DFT-r2SCAN predicts that the (100) facet of ZnPtTb2 (space group P21/m) has a work function of 3.50 eV.
DFT-r2SCAN predicts that the (01-18) facet of Fe4MnVSi2 (space group R-3m) has a work function of 4.73 eV.
DFT-r2SCAN predicts that the (10-10) facet of TaGe2 (tantalum digermanide) (space group P6222) has a work function of 4.27 eV.
DFT-r2SCAN gives the (103) facet of ZnIr2Cr (space group P4/mmm) a work function of 4.64 eV.
DFT-r2SCAN gives the (211) surface of Pd4Pt4Cd (space group I4/mmm) a work function of 4.92 eV.
DFT-r2SCAN predicts that the (31-2) surface of FeGe (space group C2/m) has a work function of 4.58 eV.
DFT-r2SCAN predicts that the (100) surface of Dy3Ni3Ga8 (space group Immm) (no spin) has a work function of 4.08 eV.
DFT-r2SCAN gives the (101) facet of MoTaB (space group P4/mbm) a work function of 3.81 eV.